Simulation summary

Crystal; Case; Method; Remark; Result
Si-H bond cleavage in SiH(GeH₃)₂-H (a cluster model of SiGe) by F⁻ in aqueous solution; 3 added explicit waters, c(etchant) = 1 mol/L, along the associative path; LC-ωPBE-D3(BJ)/SMD//B3LYP-D4; this method missed its lab check; "largest free energy barrier at 25 °C measured from the reactants or any preceding minimum 127.6 kJ/mol; lg(k/s⁻¹) per bond from Eyring theory at 25 °C and c(etchant) = 1 mol/L -9.6"
bare monoclinic HfO₂(1̄11) slab; one impact of a neutral 5 eV O atom, incident along the normal, aimed at a point 0.1 Å from the highest Hf atom, on a line that passes 1.69 Å from O at the top and 0.10 Å from Hf 0.9 Å below the top, slab at 0 K, depths below the host's highest atom, negative above it; r²SCAN molecular dynamics; "the total energy wasn't well conserved; one trajectory, not a mean"; "increase in potential energy at t = 55 fs 0.99 eV; increase in potential energy at t = 66.8 fs 2.18 eV; increase in potential energy at t = 80 fs 1.22 eV; increase in potential energy at t = 93 fs 2.04 eV; increase in potential energy at t = 135.8 fs 2.08 eV; increase in potential energy at t = 176.5 fs 1.34 eV"